Computed values

At the TASK level, a Ge dangling bond (backed by three O) with added O near the interface of GeO2 on Ge(001) (3.6 Å into the amorphous GeO2 from interface 2) (remark: one site in one model; one charge is only metastable; a lower structure may be missing; the passivant also bonds to other atoms; its rebonding leaves an atom further out short of a bond; the same calculation in HSE06 missed its lab check) shows a +1/0 trap level above the germanium valence band edge of -0.06 eV.

At the HISS level, O interstitial close to the Ge(001)/HfO2 interface (0.5 Å into the Ge from interface 1, the upper (001) face of Ge against HfO2, bonded to 2 Ge at charge +2, bonded to 1 Ge + 1 Hf at charge -2) (remark: one site in one model; one charge is only metastable; includes a wider rearrangement of the stack; not converged with the cell's size; the same calculation in HSE06 missed its lab check) shows a +2/+1 trap level above the germanium valence band edge of 1.03 eV.